First-principles data

| Formula | Symmetry | System | Method | S at carrier concentration 1e+18 cm⁻³ and T = 300 K [μV/K] | S at carrier concentration 1e+19 cm⁻³ and T = 300 K [μV/K] | S at carrier concentration 1e+20 cm⁻³ and T = 300 K [μV/K] | S at carrier concentration 1e+21 cm⁻³ and T = 300 K [μV/K] |
|---|---|---|---|---|---|---|---|
| PbS | Cmcm | electrons | HSE06 with spin–orbit coupling | -420 | -252 | -145 | -46 |